First-principles data

According to r2SCAN+rVV10, CaZrV₂O₈ (calcium zirconium vanadium oxide) [I4̄m2] has a flatness of the equilibrium crystal shape of 1, a surface area fraction of the dominant form on the equilibrium crystal shape of 73 %, a ⟨γ⟩_Wulff of 0.91 J m-2, an energy of formation for a particle 5 nanometres in size of -3.001 eV atom⁻¹ and a Wulff crystal sphericity of 0.819.

According to r2SCAN+U, Mn₈CuY₇Te₈O₄₈ [P1] (remark: the magnetic order is undecided) has a magnetic moment per atom of 0.42 μ_B/atom.

At the r2SCAN+U+rVV10 level, double perovskite Sc₂MnNiO₆ shows a mean atomic volume of 9.8 Å3/atom.

According to r2SCAN+rVV10, D03 Ta3W [Fm-3m] has a K0 of 234 GPa.

At the r2SCAN meta-GGA level, MgLa₄Si₃O₁₃ [P6₃] shows a K0 of 126 GPa.

According to r2SCAN meta-GGA, intermetallic Ca₂Rh₃Al₅ [Ibam] (remark: −0.87 eV on another face) has an adsorption energy E_ads of H at the r2SCAN level of -0.41 eV.

According to r2SCAN+rVV10, Mg2Zn11 [Pm-3] has a magnetic moment per atom of 0.00 μ_B/atom.

At the HSE06 with spin-orbit coupling level, AgBiO2 [P21/m] shows a ΔEg (smallest vertical gap minus band gap, HSE06 with SOC) of 0.62 eV and a spin–orbit lowering of the HSE06 gap Eg of 0.08 eV.